Calculated properties

1. Al2Sc3N5 (C2/m), neutral scandium vacancy defect (site 1 of 2), supercell size: 30 atoms, reference: pure elements: DFT-PBE (remark: doubtful: it includes the strain energy of another functional's geometry) E_f 8.85 eV
2. Ga8Te3SeS4, 2D form: DFT-PBEsol (remark: doubtful) ionization potential 5.63 eV
3. Mg3Cd3S4Se2 (P3m1): SevenNet-0 (machine-learned potential) enthalpy of formation -0.97 eV/atom
4. InAlPAs (I212121): GW (G₀W₀@PBE) theoretical band gap 1.87 eV
5. ZnCdCl4 (C2/m), 2D form, 2 ML: PBE+D3(BJ) cleavage energy 0.20 J/m^2
6. Al3PAs2 (Cm): DFT-PBE (remark: doubtful) electron effective mass m* 0.33 m0
7. AlOs2Ta (Fm-3m), (110) slab, slab thickness = 4.4 Å: DFT-PBE (remark: doubtful: it includes the strain energy of another functional's geometry) surface energy σ 2.59 J/m^2
8. zinc-blende CdTe, (110) slab, slab thickness = 11.7 Å: MACE-MPA-0 (machine-learned potential) surface energy σ 0.17 J/m^2
9. AlGa3N2P2 (P3m1), neutral P vacancy (next to 3 Al and 1 Ga), under +2.4% of biaxial strain in the (0001) plane, 32-atom cell: DFT-PBEsol electronic density of states near the Fermi level (within about 0.4 eV) 0.097 states/eV per atom
10. Zn2STe (R3m), selenium-on-sulfur substitution, substituted fraction x = 1/7: DFT-r2SCAN (remark: doubtful: it includes the strain energy of another functional's geometry) substitutional energy 0.10 eV
11. TiHfSrBaO6 (F-43m): MACE-MPA-0 (machine-learned potential) (remark: doubtful: the cell and its end members may not have kept one structure) energy of mixing ΔE_mix (reference states: BaSrTi2O6 and BaSrHf2O6, both in space group I4mm) 5.391 meV atom⁻¹
12. GeTe, (11-20) film, about 13 Å thick, with Cd for the outermost Ge: DFT-PBE ionization potential 4.68 eV
13. rock-salt MnO, (110) slab, slab thickness = 9.4 Å: DFT (LDA) (remark: not the ground state) net spin moment 2.30 μB/atom
14. HgPt2Fe (P4/mmm), (110) slab, slab thickness = 8.1 Å: DFT-PBE net spin moment 0.93 μB/atom
15. rhombohedral Bi2Se3 (R-3m), sheet, 1 layer: PET-MAD-S 1.6 (machine-learned potential) (remark: doubtful: it includes the strain energy of another functional's geometry) enthalpy of formation -0.42 eV/atom
16. Si2SbAs3O14 (P3): DFT-r2SCAN (remark: doubtful) enthalpy of formation -1.71 eV/atom